First-principles data

When an O atom (bonded to 3 In and 1 Zn; to 4 In and 1 Zn without the defect; 2.77 Å from the defect) at an O vacancy holding one H (charge -1; as H on metal; the missing O was bonded to 4 In; nearest metals In at 1.5 Å, In at 2.1 Å, In at 2.2 Å, In at 2.5 Å and Zn at 3.7 Å) in amorphous phase of In-Ga-Zn-O with 5:1:6 cation stoichiometry is calculated with LAK on r2SCAN geometries (remark: such values missed their lab check; a learned potential made the glass; it may ionize in a larger cell; metals trap two of the electrons, and in HSE06 such forms are almost never as stable as charge +1), the NQCC C_Q for ¹⁷O is 2.00 MHz.